PBEsol gives a neutral Y vacancy defect (site 2 of 2) in Sc4Y3N7 in Immm (cell size N_atoms = 28) a total spin magnetic moment of the cell of 0.959 μB and a largest local magnetic moment (spin contribution) of 0.214 μB.
r²SCAN+D3(BJ)+SOC gives the (110) GaIrTiMg surface in F-43m (10.9 Å slab) (remark: doubtful: it includes the strain energy of another functional's geometry) a surface energy per unit area of 2.18 J/m2.
HSE06 predicts that the (010) Sn4Au4Cu3Ag surface in C2/m (19.6 Å slab) (remark: doubtful: the k-mesh, or the interpolation on it, may be too coarse) has a DOS within ~0.2 eV of EF of 0.369 states/eV per atom.
MACE-MPA-0 (machine-learned potential) gives NiIr2La2 in Immm a GH of 18.23 GPa, a Hill-averaged Young's modulus of 51.72 GPa, a Hill-averaged Poisson ratio of 0.418, an aggregate compressional wave velocity VP of 3.400 km/s, a transverse acoustic velocity vT in polycrystalline form of 1.273 km/s and an elastic-constant Debye temperature TD of 155.2 K.
PBEsol gives Cd4SeS2Te in Cm an electron band mass of 0.07 m0.
rVV10 gives a two-dimensional crystal of Co2Te2ClBr in Pmm2 (2 monolayers) a DOS within ~0.2 eV of EF of 0.453 states/eV per atom and a largest local magnetic moment (spin contribution) of 0.235 μB.
rVV10 gives MnCoO4 in C2/m (remark: doubtful) a ΔEf of -1.41 eV per atom.
HSE06 predicts that As-site Ge (site 4 of 6) in Al4InBAs6 in P3m1 (on 1 of 24 sublattice sites) (remark: doubtful: it includes the strain energy of another functional's geometry) has a substitution energy E_sub of 1.70 eV.
HSE06 gives GaIn5P3As3 in Pm a calculated width of the largest electronic gap close to EF of 0.792 eV and a calculated HOMO-LUMO gap of 0.792 eV.
PBEsol predicts that a (100)-oriented slab of Pt4BaSi4 (about 13 Å thick, orientation given in the ordered crystal's axes, with iridium in place of the outermost platinum) (remark: doubtful) has a DOS within ~0.2 eV of EF of 0.338 states/eV per atom.
LDA gives a neutral Sn vacancy (site 2 of 2) in GeSiCSn in Pm (32-atom cell) a DOS within ~0.4 eV of EF of 0.225 states/eV per atom.
rev-vdW-DF2 predicts that a neutral Ge-on-Nb antisite in PtNbGe in P-6m2 (36 atoms per supercell, pure elements as reference) (remark: doubtful: it includes the strain energy of another functional's geometry) has a defect formation enthalpy ΔHf of 1.49 eV.
PBEsol predicts that In2F3 in C2/m has a mean atomic volume of 17.9 Å^3/atom.
r²SCAN+SOC predicts that Rh-site Ta in RhNb in P4/mmm (on 1 of 16 sublattice sites) (remark: doubtful: it includes the strain energy of another functional's geometry) has a substitution energy E_sub of 1.29 eV.
PBEsol+DMFT predicts that rock salt cobaltous oxide has a calculated band gap Eg of 4.20 eV.
HSE06 predicts that a sheet of Cu2CrSe4 in I-42m (1 layer) has a valence band maximum below the vacuum level of 5.39 eV.